Q: What does RPBE give for the Co monomer on a monolayer of Pd strained pseudomorphically to Cu(100) (remark: the same calculation in r2SCAN+rVV10 missed its lab check on metal adatoms; the adatom is partly embedded, or the surface buckles under it; the added element's arrangement is assumed)?
A: The Ead, free-atom reference (negative for exothermic adsorption) is -3.178 eV.

Task: estimate the r2SCAN+rVV10 result for an isolated Co adatom on 2 ML of pseudomorphic Ag on Pt(111) (remark: this method missed its lab check on metal adatoms; the slab's magnetism may be an artefact; the added element's arrangement is assumed).
Answer: Ead, free-atom reference (negative for exothermic adsorption) -2.663 eV

Q: What does PBEsol give for an isolated Pb adatom on Rh(111) (remark: the same calculation in r2SCAN+rVV10 missed its lab check on metal adatoms)?
A: The Ead, free-atom reference (negative for exothermic adsorption) is -4.669 eV.

Task: estimate the r2SCAN+rVV10 result for an adsorbed Ti monomer on Ru(0001) stretched biaxially by 3% (remark: this method missed its lab check on metal adatoms).
Answer: Ead, free-atom reference (negative for exothermic adsorption) -6.002 eV